## amorphous In-Ga mixed oxide with a molar In-to-Ga ratio of 1:5, Ga atom (bonded to 5 O; 2.27 Å from the defect) at interstitial H (charge +1; as a hydroxyl; nearest metals Ga at 2.3 Å, Ga at 2.4 Å, Ga at 2.5 Å, In at 3.1 Å and In at 3.2 Å)
DFT (r2SCAN) results
remark: such values missed their lab check; a learned potential made the glass
nuclear quadrupole coupling constant C_Q of ⁷¹Ga: -27.3 MHz
asymmetry parameter η of the electric field gradient tensor: 0.18

## wurtzite Al0.67Sc0.33N with Ca on 2.08% of the cation sites and Hf on 2.08% of the cation sites, stress-free, one quasi-random Al30Sc16HfCaN48 cell
r2SCAN+rVV10 results
remark: this method missed its lab check
thickness-mode electromechanical coupling coefficient kt²: 22.2 %

## bare W(110), methoxo(methyl)bis(methylcyclopentadienyl)hafnium adsorbed on a full inhibitor layer of butanethiol (bound by BuSH → C4H9* + S* + ½ H2; 2.7 per nm²), 1.48 nm² cell
optB88-vdW//r2SCAN+rVV10 results
remark: not checked against measurements
molecular adsorption energy (negative if bound): -1.13 eV

## quartz (SiO₂) (P3₂21), Nb_Si center, lowest-energy structure taken separately for each charge
hybrid DFT (HSE06) results
remark: the supercell may bias an open shell's anisotropy; not checked against measurements
ΔE^f (q = 0, hydrostatic, ΔV/V_0 = -1.5%): 53 meV
ΔE^f (q = 0, hydrostatic, ΔV/V_0 = +1.5%): -50 meV
strain-induced shift in formation energy under -2% in-plane biaxial strain on (001), charge state q = 0: 78 meV
strain-induced shift in formation energy under +2% in-plane biaxial strain on (001), charge state q = 0: -61 meV
ΔE_form (-1% strain, uniaxial stress ∥ [100], q = 0, most stable orientation): -7 meV
ΔE_form (+1% strain, uniaxial stress ∥ [100], q = 0, most stable orientation): -30 meV

## epitaxial Al₀.₂₅Ga₀.₇₅N constrained to the in-plane lattice of its GaN(0001) substrate, N atom (bonded to 1 Al at 1.89 Å and 3 Ga at 1.95 Å; 5.1 Å from the defect's centre; 4.2 Å into the Al0.25Ga0.75N from the interface at the N face (000-1) of GaN) at an N vacancy (charge 0; spin moment 1 μB; 0.9 Å into the GaN from the interface at the N face (000-1) of GaN) in a stack
PBEsol ΔSCF on HSE06 geometries results
remark: atoms' shifts narrowly missed their lab check; one small model of the interface; the alloy is an ordered stand-in; the mean of any spin-split line; includes this model's interface dipole
N 1s core-level shift (CLS) from the mean binding energy inside the GaN in the absence of the defect: -0.09 eV

## dissociative electron attachment to gas-phase CdBr₂ yielding CdBr⁻ + Br
r2SCAN-D4//ωB97X-D3(BJ) results
remark: not checked against measurements
0 K thermochemical threshold energy: 1.12 eV

## amorphous Si2N2O with 1.7 NH2, 3.4 OH and 3.4 NH per nm², reaction MoF6 → MoF5* + F* (opening one of the surface's Si-N bonds), 1.18 nm² cell
optB88-vdW//r2SCAN+rVV10 results
remark: not checked against measurements; its edge-sharing tetrahedra may be unusually reactive; one patch of a glass that a learned potential made; the slab has a lower form
reaction energy before product desorption, relative to the separated reactants: -1.58 eV

## Rh (Fm3̄m), crystal surface cut parallel to the (11 1̄ 1) plane, vicinal to (100), no surface reconstruction
r2SCAN+rVV10 on rescaled PBEsol geometries results
remark: not checked against measurements
E_surf: 3.08 J/m²